Computed values

Compound; Space group; Case; Method; Remark; Result
zircon-type HfSiO4; -; Al substituting for Si (Al_Si), charge 0, spin 1/2, about Cs symmetry, nucleus: Hf with 8 O at 2.05 to 2.29 Å, 2.2 Å from the atom with the most spin; HSE06 hybrid DFT; "a lower, rearranged state exists; the isotropic part lacks core polarization"; "smallest-magnitude principal value of the ¹⁷⁷Hf hyperfine tensor -13.4 MHz; ¹⁷⁷Hf A-tensor eigenvalue of intermediate magnitude -13.6 MHz; principal component of A(¹⁷⁷Hf) with the largest absolute value -16.0 MHz"
4H-SiC (P63mc) with Ga on 1.56% of the C sites (7.6×10²⁰ cm⁻³); -; periodic array of neutral dopants, site beside 4 Si (hexagonal), at the undoped r2SCAN lattice, site symmetry 3m, no spin-orbit coupling; LAK on r2SCAN geometries; "not checked against measurements; another form is close in energy, and other methods may prefer it"; "doping-induced shift of the lowest sublevel of the split Ec (minority spin, ↓) -0.119 eV; spectral weight w of the lowest-lying sublevel of the minority-spin conduction-band edge 30 %; dopant-induced shift ΔE of the second-lowest sublevel of the minority-spin conduction-band edge 0.042 eV; spectral weight of the 2nd-lowest sublevel of the split CB edge for minority spin 65 %"
gaseous Mo(NH2)4⁻; -; doublet, anion of: tetraamidomolybdenum; ωB97X-D3(BJ); a ground state's spin is unsure; "central atom–ligand distance d(Mo–N) 2.019 angstrom; smallest N–Mo–N bond angle 91 °; largest N–Mo–N bond angle 167 °"
SiMe4 adsorbed on bare AlN(10-10); -; coverage 1.08 per nm², reacted: split into SiC3H9 (on Al and N) and CH3 (on Al), 1 Si-C bond opened; HSE06-D3//r2SCAN+rVV10; "not checked against measurements; other products may be lower"; reactive adsorption energy from the gas (negative if exothermic) -2.55 eV
low-density amorphous InGaZnO4 (5.53 g/cm³); -; "O atom (bonded to 1 In, 1 Ga and 1 Zn; 2.55 Å from the defect) at an O vacancy (charge +2; the missing O was bonded to 2 Ga and 1 Zn; nearest metals Ga at 1.8 Å, Zn at 2.0 Å, Ga at 2.1 Å, Ga at 3.3 Å and Ga at 3.7 Å)"; HSE06 on r2SCAN geometries; "such values missed their lab check; a learned potential made the glass"; electric quadrupole coupling constant C_Q of the O-17 nucleus 4.97 MHz
polar orthorhombic (Pca21) ZrO2 with Y on 6.25% of the cation sites and compensating vacancies on 1.56% of the O sites, with the dopants filling adjacent cation planes in turn, normal to the polar phase's b axis; -; σ = 0, Zr30Y2O63 supercell; r2SCAN meta-GGA; -; "a 5.298 angstrom; cell length b 5.088 angstrom; c-axis length 5.123 angstrom"
gaseous HfCp2Cl⁻; -; singlet, anion of: chlorobis(cyclopentadienyl)hafnium; ωB97X-D3(BJ); -; "length of the shortest bond between central Hf and ligand C 2.364 angstrom; maximum centre-to-ligand Hf–C distance 2.527 angstrom; Hf–Cl distance 2.498 angstrom; Cl–Hf–Cg angle (Cg = Cp ring centroid) 110 °; angle subtended at Hf by the centres of the cyclopentadienyl rings 139 °"
(101) face of α-cristobalite (SiO2) bearing 4.9 NH2 groups per square nanometer; -; reaction N-H* + RuO4 → N-RuO3(OH)*, 1.63 nm² of surface per supercell; r2SCAN+rVV10; "not checked against measurements; the slab has a lower form; the surface is metastable, as it has a lower form"; ΔE_rxn (separated reactants → adsorbed products, surface annealed) 0.32 eV
OH-covered Cu2O(100) (5.6 bridging OH per nm²), a model for native Cu oxide; -; "reaction Ru(EtCp)(NC4H4) → C11H12NRu* + H* (by C-H scission; Ru(EtCp)(NC4H4) = (ethylcyclopentadienyl)(pyrrolyl)ruthenium), 1.43 nm² of surface per supercell"; rev-vdW-DF2//r2SCAN+rVV10; not checked against measurements; ΔE, separated reactants → adsorbed products -0.30 eV
HfO2; Pca21; interstitial Pd; r2SCAN meta-GGA; "the spin is unsure; a lower state may be missing"; "number of unpaired spins in charge state -4 0.0; local magnetic moment on the Pd atom in charge state +1, within its PAW sphere 0.62 Bohr magnetons; local magnetic moment on the Pd atom in charge state -3, within its PAW sphere 0.08 Bohr magnetons"
aqueous-phase silicon–nitrogen bond cleavage by HF with participation of H3O⁺ in hydrogen-rich nitride or polysilazane modeled as the SiH3–NHSiH3 cluster; -; 3 additional explicit water molecules, 1 M preassociated etchant, associative pathway; PBE0-D3(BJ)/SMD//B3LYP-D4; "this method missed its lab check; the change with temperature is unreliable; ωB97M-V's Si-N barriers are far below those from measured etch rates"; log10 of the per-bond transition state theory rate in s⁻¹ at 80 °C with 1 M preformed etchant complex 6.8
a-Hf2Si2O5N2; -; reaction Si-O + H2O → Si-OH + H-O of one molecule with one Si-O bond, one representative bond, r = 1.59 Å, attacked atom Si (neighbors O ×4), leaving atom O (neighbors Si ×1, Hf ×1, bond angle 129°); PBE0-D3(BJ) on r2SCAN+rVV10 geometries; "barely checked against measurements; a learned potential made the glass; other bonds change too; probably about 0.2 eV too low, to judge by coupled cluster on molecules; the search is unsure in glasses with a metal; includes the molecule's move from another atom, where it may react more easily; the attacked bond doesn't fully break"; energy barrier relative to the most stable pre-reaction complex at the bond 1.31 eV
non-crystalline Al2O3 with 7.2 F atoms per square nanometre; -; ligand transfer F* + AlCl(CH3)2 → CH3* + AlFCl(CH3), which hands CH3 to a top Al atom (originally bonded to 2 O and 2 F), periodic surface cell, 1.11 nm² in area; RPBE//r2SCAN+rVV10; "r2SCAN+rVV10 missed its lab check on barriers; a higher saddle may lie on the way; one patch of a glass that a learned potential made; the surface is metastable, as it has a lower form"; "ΔE‡ relative to the adsorbed state 0.93 eV; apparent activation barrier relative to the separated reactants 0.03 eV; backward barrier from the adsorbed product state 0.46 eV; largest cumulative energy rise from any state to a later one on the reaction and desorption pathway 0.93 eV"
Lu-substituted Al0.67Sc0.33N in the zinc blende structure, with a Lu cation site fraction of 12.5%; -; zero pressure, one Al26Sc16Lu6N48 SQS; DFT (PBEsol); the same calculation in HSE06 missed its lab check; calculated band-gap energy (counting any defect levels) 2.5 eV
bcc tungsten with its (110) face coated by a thin layer of melt-quenched WO3; -; overlayer of 42 atoms/nm², configurational average (n = 2), 114 Å² surface supercell; PBEsol + Boltzmann transport; "the same calculation in r2SCAN missed its lab check; a learned potential made the layer"; "non-specularity 1 − p of electron scattering (0 if specular) 0.676; (ρ_film − ρ0)·t/2 for a thick film with two identical surfaces, averaged over current directions 9.07 μΩ cm nm; resistivity increase due to surface scattering times film thickness, per surface, for thick films carrying current along [001] 11.47 μΩ cm nm; resistivity increase due to surface scattering times film thickness, per surface, for thick films carrying current along [1-10] 6.67 μΩ cm nm"
gas-phase reaction SiH3(NHiPr) → SiH3 + NHiPr; -; -; a collision-limit estimate on CCSD(T)//PBE0-D3(BJ); not checked against measurements; "log10 of the upper-bound first-order rate constant (s⁻¹) in the high-pressure limit at 200 °C -25.6; log10 of the upper-bound first-order rate constant (s⁻¹) in the high-pressure limit at 300 °C -17.8; log10 of the upper-bound first-order rate constant (s⁻¹) in the high-pressure limit at 400 °C -12.3"